Computed values

Compound; Space group; Theory; Remark; Result; lab value
Ag (elemental silver); Im-3m, No. 229; DFT (LDA); doubtful: it includes the strain energy of another functional's geometry; E − E_fcc 51.37 meV/atom; -
bcc platinum; -; WC; doubtful: it includes the strain energy of another functional's geometry; E − E_fcc 104.5 meV/atom; -
hcp copper; -; EAM (force field); -; E − E_fcc 3.07 meV/atom; -
hexagonal close-packed nickel; -; DFT-PBEsol; -; "E − E_fcc 27.92 meV/atom; Voigt-Reuss-Hill Poisson ratio ν_VRH 0.329; longitudinal acoustic velocity (polycrystalline average) 6.047 km/s; polycrystalline transverse sound velocity 3.053 km/s; Debye temperature (elastic) 466.8 K"; "Ni (Fm-3m): longitudinal speed of sound 5850 m/s, transverse speed of sound 2990 m/s (polycrystal, unmagnetized), Debye temperature 375 K (coarse-grained); Ni (phase not stated): Poisson's ratio 0.31 (commercially pure, 99.5% Ni)"